Computed values

HSE06 ΔSCF on r2SCAN+rVV10 geometries run on clean monoclinic HfO2(001) slab, surface Hf atom (bonded to 6 O, and to Cl of the adsorbate; 1.1 Å below the adsorbate-free surface's top heavy atom) beside reacted AlCl3 (split into AlCl2 (on Hf and O) and Cl (on Hf)), surface coverage 0.95 nm⁻² (remark: its lab check passed, but had no case like this; the surface is metastable, as it has a lower form; other products may be lower; less sure for a transition metal in a compound) finished: ΔBE(Hf 4f7/2) vs. the substrate peak = 0.14 eV